Calculated properties

When the reaction Ge-Se + HF → Ge-F + H-Se of one molecule with one Ge-Se bond in a-GeSe2 (at one 2.44 Å bond picked for a low transition state, with the attacked Ge bonded to 2 Se, and the leaving Se to 2 Ge at an angle of 94° to the bond) is calculated with transition-state theory on r2SCAN+rVV10 (remark: not checked against measurements; a learned potential made the glass; the attacked bond doesn't fully break; no tunnelling or back reaction), the log10 of the prefactor in s⁻¹ (including the zero-point term, 25 °C) is 13.9, the log10 of the rate constant in s⁻¹ (once the molecule is beside the bond, 400 °C) is 6.9, the log10 of the rate per bond in s⁻¹ (in equilibrium with the gas at 1 bar, 400 °C) is 3.5, the log10 of the prefactor in s⁻¹ (including the zero-point term, 400 °C) is 12.8, the log10 of the rate constant in s⁻¹ (once the molecule is beside the bond, 900 °C) is 9.1 and the log10 of the rate per bond in s⁻¹ (in equilibrium with the gas at 1 bar, 900 °C) is 4.7.
We ran r2SCAN+rVV10 on the band of the symmetric Si-C stretch of CH3 bonded to Si (one mode per cell) at the reacting site after the step N-H* + SiMe3(NMe2) → N-SiMe3* + HNMe2 on aminated monoclinic HfO2(001) with 3.8 bridging NH2 and 3.8 bridging OH per square nanometre (1.1 nm² cell) (remark: not checked against measurements; the product may have lower forms) and found that its infrared intensity (per cell, field normal to the surface) is 0.0 km/mol.
When tetragonal (P42/nmc) HfO2 co-doped with 3.12 at.% Sc and 3.12 at.% V (cation basis) (stress-free, one quasi-random Hf30ScVO64 cell) is calculated with r2SCAN+rVV10 (remark: this method missed its lab check; the cell is held, and may deform if free; linear only in small fields; functionals disagree widely), the mean static permittivity (at fixed strain) is 66.9, the lowest principal static permittivity (at fixed strain) is 19.0, the middle principal static permittivity (at fixed strain) is 77.5 and the highest principal static permittivity (at fixed strain) is 104.4.
We ran r2SCAN on HSE06 geometries on Be on Ga's site next to In on Ga's site in β-Ga2O3 (space group C2/m) (charge 0, spin 1/2, on the Ga site with 4 O at a mean 1.84 Å and the Ga site with 6 O at a mean 2.00 Å, about C1 symmetry, nucleus: Ga with 6 O at 1.91 to 2.10 Å, 2.1 Å from the atom with the most spin) (remark: the isotropic part lacks core polarization; in a test radical the isotropic part was over 25% off the all-electron value) and found that its isotropic ⁶⁹Ga hyperfine coupling a is -43.8 MHz and its axial ⁶⁹Ga hyperfine coupling b (A∥ = a + 2b) is -0.88 MHz.
When the reaction AlH(Cp)* → Al(Cp)* + H* on Al/Cu-terminated η2-CuAl(001) (axes b < c < a) is calculated with r2SCAN+rVV10//rev-vdW-DF2 (remark: the same calculation in rev-vdW-DF2 missed its lab check; the top lies below the separated reactants or products), the activation barrier from the adsorbed reactant is 0.43 eV.
We ran HSE06-D3(BJ)//r2SCAN+rVV10 on the reaction Al* + 3 F* + 3 Htfac(g) → Al vacancy + Al(tfac)3(g) + 3 HF(g) (tfac = trifluoroacetylacetonate) at a top Al atom (originally bonded to 5 F) on fivefold-coordinated site on the α-AlF3 (01-12) surface (1.92 nm² cell) (remark: r2SCAN+rVV10 missed its lab check on which materials etch) and found that its overall reaction energy per atom removed is 3.93 eV.
When the band of the O-H stretch of weakly hydrogen-bonded OH bonded to Si (the lower in wavenumber of 2 such; one mode per cell) at the reacting site before the step O-H* + InMe3 → O-InMe2* + CH4 on α-cristobalite SiO2(101) slab bearing 4.9 single silanols (≡Si-OH) per square nanometer of surface (1.6 nm² cell) is calculated with PBEsol, the mean length of the stretching bonds is 0.984 Å.
When the reaction Cu(dmap)2* → Cu(CH3N(CH3)CH2C(CH3)O)(dmap)* + H* on Al-terminated θ-CuAl2(001) precovered with 16.4 H per nm² (1.83 nm² cell, dmap: 1-dimethylamino-2-propoxide) is calculated with harmonic transition-state theory on optB88-vdW//rev-vdW-DF2 (remark: the same calculation in rev-vdW-DF2 missed its lab check on clean surfaces' barriers; the saddle has no imaginary mode on a rigid slab; the surface itself rearranges; the layer rearranges into a higher form than its reference, and a lower one may exist; may include a further rebuilding of the surface; may be too fast, as any rise to the separated fragments isn't counted), the log10 of the reaction probability per collision from the gas (300 °C, if the layer doesn't block it) is 0.0.
We ran PBEsol on r2SCAN geometries on an extra Mo atom in amorphous As2Se3 (mean over cells' lowest sites) (remark: not checked against measurements; a learned potential made the glass; the guest binds to a flaw of the glass in some cells) and found that its transition level above valence band (+2/+1) is 0.36 eV and its transition level above valence band (+1/0) is 0.57 eV.
When Ir(CH2CHCHCH2)Cp adsorbed on Ir(111) precovered with 5.6 CO per nm² (1.61 nm² cell) is calculated with r2SCAN+rVV10//rev-vdW-DF2 (remark: the same calculation in rev-vdW-DF2 missed its lab check on clean surfaces), the formation energy (against Ir(CH2CHCHCH2)Cp(g)) is -1.30 eV and the change in adsorption energy from the clean surface (positive if weaker) is 0.04 eV.
We ran HSE06 on C on B's site next to Si on B's site in BN (space group F-43m) (charge +1, spin 1/2, about Cs symmetry, nucleus: B with 4 N at 1.54 to 1.60 Å, 2.59 Å from the atom with the most spin, mean of 2 alike) (remark: this charge is never the stable one; in a test radical the isotropic part was over 25% off the all-electron value) and found that its principal ¹¹B hyperfine value (smallest in size) is 3.37 MHz, its principal ¹¹B hyperfine value (middle in size) is 4.15 MHz, its principal ¹¹B hyperfine value (largest in size) is 7.54 MHz and its core-polarization part of the isotropic ¹¹B hyperfine coupling is -0.88 MHz.
We ran B3LYP-D4/C-PCM on the third transition state in the aqueous cleavage of the Si-Si bond of SiHF-Si on an edge of a ten-atom cage cut from silicon and capped with H, as on a (100) face (a cluster model of silicon) by HF2⁻ with NH4⁺ (3 further explicit waters, etchant at 1 mol/L, its parts already together, associative path; at this point: Si-O forms and H transfer) and found that its Si-Si distance (bond to the leaving group) is 5.688 Å, its magnitude of the imaginary frequency is 646 cm-1, its Si-O distance (forming bond) is 2.973 Å and its angle between the forming bond and the bond to the leaving group is 21 degrees.
We ran ωB97M-V//ωB97X-D3(BJ) on the gas-phase protolysis Pt(MeCp)(CH3)2F + HF → Pt(MeCp)(CH3)F2 + CH4 (remark: this method missed its lab check on activation energies; part of the path wasn't followed, so the barrier may be higher) and found that its activation enthalpy at 298 K (from separated reactants, singlet path) is 153.8 kJ/mol.
We ran DD-PBE0 on HSE06 geometries on a complex of a substitutional Y impurity at the Zr site and a H interstitial (Y_Zr–H_i) in monoclinic ZrO2 (space group P21/c) (charge +1, spin 1/2, about C1 symmetry, nucleus: Zr with 7 O at 2.08 to 2.19 Å, 2.08 Å from the atom with the most spin) (remark: a lower, rearranged state exists; the isotropic part lacks core polarization) and found that its axial ⁹¹Zr hyperfine coupling b (A∥ = a + 2b) is -0.75 MHz.
When a complex of a substitutional P impurity at the Si site and a substitutional Ti impurity at the Si site (P_Si–Ti_Si) in beta-Si3N4 (charge -2, spin 1/2, about C1 symmetry, nucleus: Si with 4 N at 1.68 to 1.75 Å, 3.1 Å from the atom with the most spin, the lower in isotropic coupling's size of 2 such) is calculated with DD-PBE0 on HSE06 geometries, the net spin on the atom (in its Voronoi cell) is 0.011 electrons.
When SiH3Cl on Si-terminated tetragonal MoSi2(112) in the presence of preadsorbed iodine (5.6 × 10¹⁴ atoms/cm²) (1.24 nm² cell) is calculated with rev-vdW-DF2 (remark: the surface itself rearranges), the net Bader charge on the adsorbate is -0.01 e, the work function change on adsorption is 0.02 eV and the highest harmonic wavenumber of the adsorbate is 2194 cm-1.